Within r²SCAN, Cu2S2O7 (C2/c) is found to have a volume of 13.5 Å³/atom.
Within r²SCAN+rVV10, Pd2PtBi4 (C2/m) is found to have an imaginary dielectric function ε2 (interband only) at 3 eV of 11 and an imaginary dielectric function ε2 (interband only) at 5 eV of 5.6.
Within HSE06, Ba2ThF8 (I4/mmm) is found to have a calculated Eg^dir of 8.83 eV, a calculated SOC-corrected band gap of 8.79 eV and a calculated min. direct gap (incl. SOC) of 8.82 eV.
Within r²SCAN, SrZn2GaSi (Imm2) is found to have a real part ε1 of the complex permittivity for 633 nm light of 13 and an ε2 at 633 nm of 18.